Calculated properties

Calculations on Cd4GeS6 [Cc] with HSE06 yield an enthalpy of formation of -0.66 eV per atom.
With r2SCAN, we obtain for trigonal Nb2CBi2 [P-3m1] an enthalpy of formation of -0.32 eV per atom.
With r2SCAN, we obtain for Gd16Si7O36(AsO4) [P1] an enthalpy of formation of -3.46 eV per atom.
With r2SCAN, we obtain for rhombohedral lithium gallium aluminum oxide (Li4GaAl3O8) [R-3m] an enthalpy of formation of -2.76 eV per atom.
With r2SCAN, we obtain for monoclinic gallium aluminum oxide (GaAl5O9) [C2/m] an enthalpy of formation of -3.08 eV per atom.
With r²SCAN+rVV10, we obtain for orthorhombic tin telluride (SnTe) [Pnma] an enthalpy of formation of -0.27 eV per atom. Experimentally, SnTe (NaCl structure (B1), Fm-3m) has a formation enthalpy of -61.2 kJ/mol, or -0.317 eV/atom (298 K).
With r2SCAN, we obtain for tetragonal intermetallic NiPd4Pt2 [I4/mmm] an enthalpy of formation of -0.07 eV per atom.
With r2SCAN, we obtain for tetragonal bismuth oxide (Bi2O3) [P-421c] an enthalpy of formation of -1.27 eV per atom. Measurements on Bi2O3 (P21/c) find a formation enthalpy of -137.1 kcal/mol (291 K).